Simulation summary

Crystal & System & Theory & Remark & k$_{iz}$ (Maxwellian, T$_{e}$ = 2 eV) [m³/s] & k$_{iz}$ (Maxwellian, T$_{e}$ = 3 eV) [m³/s] & k$_{iz}$ (Maxwellian, T$_{e}$ = 5 eV) [m³/s] & k$_{iz}$ (Maxwellian, T$_{e}$ = 10 eV) [m³/s] \\
\hline
gaseous Y(SH)2 & name: bis(sulfanyl)yttrium & binary-encounter-Bethe (BEB) theory on G0W0 levels//ωB97X-D3(BJ) & not checked against measurements & 1.7e-15 & 8.5e-15 & 3.8e-14 & 1.4e-13 \\